DFT results

| Crystal | Space group | Case | Method | Result |
|---|---|---|---|---|
| terbium iridium germanide TbIr₂Ge₂ | P4/nmm | - | PBEsol+SOC | N(E) within ~0.2 eV of EF 1.781 states/eV per atom; maximum local spin moment 5.673 μ_B; largest orbital moment magnitude on any atom 1.772 μ_B |
| LaNiCu₂ intermetallic | R3m | (112̄0) facet, 6.2 Å thick film | r2SCAN+rVV10 | N(E) within ~0.2 eV of EF 0.526 states/eV per atom |